Formula; Space group; System; Functional; Remark; Result
4H-SiC; -; Ti_Si defect, 4H polytype, charge -1, spin 1/2, on the quasi-cubic site of Si, about C1 symmetry, nucleus: Si with 4 C at 1.83 to 1.90 Å, 3.08 Å from the atom with the most spin, mean of 2 alike; r²SCAN on HSE06 geometries; "not fully relaxed; sensitive to the k-mesh; rough, as it's sensitive to the k-mesh; the isotropic part lacks core polarization"; "Fermi-contact hyperfine coupling a for silicon-29 -34.1 MHz; anisotropic ²⁹Si hyperfine constant b (A∥ = a + 2b) -0.90 MHz"
amorphous mixed oxide of indium, gallium and zinc in the atomic proportions 2:1:1; -; "Ga atom (with a share of the trapped electrons; neighbours O at 1.88, 1.92 and 1.99 Å; nearest metal Zn at 2.55 Å; 1.58 Å from the defect) at an O vacancy holding one H (charge -1; as H on metal; the missing O was bonded to 1 Ga and 2 Zn; nearest metals Zn at 1.6 Å, Ga at 1.6 Å, Zn at 2.2 Å, Zn at 2.6 Å and In at 3.3 Å)"; r²SCAN ΔSCF; "not checked against measurements; a learned potential made the glass; the structure isn't a minimum in HSE06; it may ionize in a larger cell; metals trap two of the electrons, and in HSE06 such forms are almost never as stable as charge +1; without the cell's charged background, about 0.2 eV higher per unit of positive charge"; ΔBE(Ga 2p) relative to the Ga mean in the defect-free film -0.71 eV
reaction Ru(acac)2(CO)2(g) + 2 CH3CH2OH(g) → Ru(s) + 2 CH3CHO(g) + 9/2 C2H4(g) + 3 CO2(g); -; acac: acetylacetonate; optB88-vdW//rev-vdW-DF2; this method missed its lab check, putting depositions too far uphill; "ΔEel for the reaction 3.93 eV; reaction Gibbs energy at 200 °C with all gaseous species at partial pressures of 1 bar -1.37 eV; reaction Gibbs energy at 300 °C with all gaseous species at partial pressures of 1 bar -2.35 eV; reaction Gibbs energy at 400 °C with all gaseous species at partial pressures of 1 bar -3.32 eV"
B in place of one Ti atom in the top plane of the Si/Ti-terminated C54-TiSi2(131) surface; -; axes a < b < c, B relaxes off the site; r²SCAN+rVV10 on rescaled rev-vdW-DF2 geometries; "the same calculation in rev-vdW-DF2 missed its lab check on pure metals; metastable, as the impurity lies lower away from the site; reference state: metastable, as the impurity lies lower away from the site"; energy of segregation from the corresponding site 4.6 Å deep to this site (negative if favorable) -2.26 eV
C; P63/mmc; graphite-type structure, (0001)[2-1-10] shear, all other stress components relaxed; optB88-vdW; "the same calculation in r2SCAN+rVV10 missed its lab check; so low a stress is rough, and there may be a later peak"; τ_ideal (true shear stress, first peak) 0.22 GPa
rutile-type TiO2 with 2 substitutional Al on the Ti sublattice and 1 vacancy on the O sublattice per 16-formula-unit cell; -; lowest arrangement found, stress-free, space group Fmm2, the ideal rutile cell's axes a ≤ b; PBEsol on r²SCAN+rVV10 geometries; this method missed its lab check; "optical relative permittivity parallel to a 6.22; high-frequency relative permittivity ε∞ in the b direction 6.22; optical permittivity ε∞ along c 7.67"
polar orthorhombic (Pca21) ZrO2 with uncompensated vacancies on 1.56% of the O sites; -; stress-free, Zr32O63 cell, uniform polarization reversal with the polar and spacer layers swapping roles; r²SCAN+rVV10; "this method missed its lab check; real films switch at far lower fields"; "intrinsic coercive field from the maximum slope of the switching path, forward 10.7 MV/cm; intrinsic coercive field from max. dE/dP along the path, backward switching 8.7 MV/cm"
Si-O bond-breaking step in wet etching of SiO2 (modeled by the Si(OSiH3)(OH)2-OSiH3 cluster) by liquid water; -; associative mechanism, in pure water, 3 extra water molecules treated explicitly; ωB97M-V/C-PCM//B3LYP-D4; this method missed its lab check; "Gibbs free energy of the reactant complex relative to the separated reactants at 25 °C 13.6 kJ mol⁻¹; Gibbs free energy of the first intermediate (adduct) relative to the separated reactants at 25 °C 54.0 kJ mol⁻¹; Gibbs free energy of the second intermediate (adduct) relative to the separated reactants at 25 °C 96.2 kJ mol⁻¹; G(INT3, adduct) − G(separated reactants) at 25 °C 80.0 kJ mol⁻¹; ΔG(separated reactants → product complex) at 25 °C 27.2 kJ mol⁻¹"